At the HSE06 level, RbRhS₂ [P3̄m1] shows a calculated Eg (direct) of 2.496 eV. According to HSE06, InAl2P2Sb [I-4m2] (at 4 GPa) has a calculated Eg (direct) of 1.719 eV.